1. trigonal WLaBaLiO$_6$ (space group P31c): hybrid DFT (HSE06) average volume per atom 14.0 A^3/atom
2. monoclinic AlSmCaGeO$_6$ (space group Pc): DFT (r2SCAN) average volume per atom 10.4 A^3/atom